Simulation summary

Within r2SCAN+rVV10, the reaction [C6H5S]* + HfCl4 → Cl* + [C6H5S]HfCl3* at a full inhibitor layer of benzenethiol (bound by PhSH → C6H5S* + ½ H2; 2.0 per nm²), less one molecule per cell, on pristine W(110) (slab cell with a surface area of 1.48 nm²) is found to have a reacting Hf-S distance at the transition state of 2.65 Å, a reacting Hf-Cl distance at the transition state of 3.16 Å and a reacting Cl-W distance at the transition state of 2.51 Å. The reaction MoCl5 → MoCl4* + Cl* (opening one of the surface's Si-O bonds) on OCH3-terminated α-cristobalite SiO2(101) (4.9 OCH3/nm²) (slab cell with a surface area of 1.63 nm²) was studied in r2SCAN+rVV10, where its Mo-O distance at the transition state (a bond that the reaction forms) equals 2.12 Å, its Cl-Si distance at the transition state (a bond that the reaction forms) equals 2.17 Å, its Mo-Cl distance at the transition state (a bond that the reaction breaks) equals 2.70 Å, its O-Si distance at the transition state (a bond that the reaction breaks) equals 2.31 Å and its lower bound on the transition state's imaginary frequency equals 128 cm-1. The reaction O-H* + Hf(NMe2)4 → O-Hf(NMe2)3* + HNMe2 (Hf(NMe2)4 = tetrakis(dimethylamido)hafnium) at a full inhibitor layer of benzoic acid (bound by PhCOOH + OH* → C7H5O2* + H2O; 5.0 per nm²) on amorphous HfO2 with 6.7 OH/nm² (A = 1.19 nm², P = 10 Pa) was studied in transition-state theory on rev-vdW-DF2//r2SCAN+rVV10 (remark: not checked against measurements; from a constrained structure, not a true saddle; one patch of a glass that a learned potential made; the final products' energy is unknown; with estimated vibrations), where its log10 of the net rate per site in s⁻¹, ignoring competing reactions (150 °C) equals -109.8, its log10 of the net rate per site in s⁻¹, ignoring competing reactions (250 °C) equals -89.8 and its log10 of the net rate per site in s⁻¹, ignoring competing reactions (350 °C) equals -76.2. Within transition-state theory on r2SCAN+rVV10, the reaction [C2H4S2]H* + Ru(EtCp)2 → [C2H4S2]Ru(EtCp)* + EtCpH (Ru(EtCp)2 = bis(ethylcyclopentadienyl)ruthenium) at a full inhibitor layer of 1,2-ethanedithiol (bound by ethanedithiol → C2H5S2* + ½ H2; 6.1 per nm²), less one molecule per cell, on bare Cu(111) (1.48 nm² cell, gas at 10 Pa) (remark: not checked against measurements; a higher saddle may lie on the way; an unconfirmed saddle; the product can fall back, so it assumes a further step that takes 1 s; the reference layer relaxed to a lower form; with estimated vibrations) is found to have a log10 of the net rate per site in s⁻¹, ignoring competing reactions (150 °C) of -6.9, a log10 of the net rate per site in s⁻¹, ignoring competing reactions (250 °C) of -7.7 and a log10 of the net rate per site in s⁻¹, ignoring competing reactions (350 °C) of -8.4. The reaction [C6H17N2Si]* + HfCpCl3 → Cl* + [C6H17N2Si]Hf(C5H5)Cl2* (HfCpCl3 = trichloro(cyclopentadienyl)hafnium) at a full inhibitor layer of bis(dimethylamino)dimethylsilane (bound by SiMe2(NMe2)2 → SiC6H17N2* + ½ H2; 1.9 per nm²) on bare Ru(0001) (1.57 nm² cell, gas at 10 Pa) was studied in transition-state theory on rev-vdW-DF2//r2SCAN+rVV10 (remark: not checked against measurements; from a constrained structure, not a true saddle; with estimated vibrations), where its log10 of the rate constant of the reaction from the adsorbed state in s⁻¹ (250 °C) equals -0.8. RuO4 adsorbed on a full inhibitor layer of methanesulfonic acid (bound by MeSO3H → CH3SO3* + ½ H2; 5.6 per nm²), less one molecule per cell, on clean TiN(100) (A = 1.78 nm², P = 10 Pa) was studied in transition-state theory on optB88-vdW//r2SCAN+rVV10 (remark: not checked against measurements; with estimated vibrations), where its log10 of the equilibrium fractional coverage by the intact molecule, ignoring reactions (250 °C) equals 0.0.